DFT results

Ga₂CS (#160), neutral sulfur-on-carbon antisite defect, calculated in a cell of 28 atoms; PBEsol+D3(BJ); theoretical largest energy gap near the Fermi level 1.131 eV; theoretical electronic gap between occupied and empty levels 0.000 eV
CaInAlO4 (R3m), (11-20) surface, 6.8 Å film; DFT-PBE (remark: doubtful: it includes the strain energy of another functional's geometry); surface energy 0.53 J m-2
MgCd₃Zn₄Se₈ (#156); DFT-PBE; electron effective mass m* 0.09 m_0
Sn₂S₃Se (#8), 2D sheet, 2-layer slab; r2SCAN+D3(BJ)-ATM (remark: doubtful); E_vac − E_CBM 5.11 eV
Ga₂Al₂SbP₃ (#156); DFT-PBEsol (remark: doubtful: the cell and its end members may not have kept one structure); mixing energy relative to GaAlP₂ and GaAlSb₂ in the P3m1 structure 80.15 meV per atom
MgZnO2 (R-3m), (11-20) surface, 9.0 Å film; DFT-PBE; E_vac − E_CBM 3.22 eV
RuBr3 (P63/mcm); DFT-PBE (remark: doubtful); DOS within ~0.4 eV of E_F 0.625 states/eV per atom
AlIn₂GaO₆ (#146); DFT-PBE; theoretical E_gap 1.94 eV
K₂Sb₂Al₂O₇ (#164), lead-for-antimony substitution, 1-in-4 replacement; r2SCAN+rVV10; total magnetic moment per cell 1 μB; largest local magnetic moment (spin contribution) 0.164 μB
GeSiN2O (P21), (100) surface, 14.4 Å film; DFT-PBE; E_vac − E_CBM 3.88 eV
MoCSi (#107), aluminum-for-carbon substitution, 1-in-9 replacement; DFT-PBEsol; DOS within ~0.4 eV of E_F 0.502 states/eV per atom
MnTe (P-3m1); DFT-HSE06; largest local magnetic moment (spin contribution) 4.347 μB [experiment: MnTe (NiAs type, P63/mmc): ordered moment = 5 μB (for Mn)]
GaScN₂ (#160); DFT-HSE06; theoretical E_gap 3.33 eV
CsSrBr₂Cl (#6); DFT-PBEsol; hole conductivity effective mass (directional harmonic mean) 1.773 m_0; Voigt–Reuss–Hill shear modulus 6.56 GPa; Hill Young's modulus E_H 17.47 GPa; maximum zone-centre phonon frequency ω_max of the modelled cell 239.7 cm-1; Hill-averaged Poisson ratio 0.332; polycrystalline longitudinal sound velocity 2.727 km s⁻¹
RuPdSi₂ (0 0 1) (#4), film thickness 4.7 Å; DFT-PBE (remark: doubtful: it includes the strain energy of another functional's geometry); surface energy 1.14 J m-2
Ga5BiAl2O12 (R3); SevenNet-l3i5 (machine-learned potential) (remark: doubtful: the cell and its end members may not have kept one structure); mixing energy relative to Bi₃AlO₆ and Ga₃AlO₆ in the R3 structure 56.24 meV per atom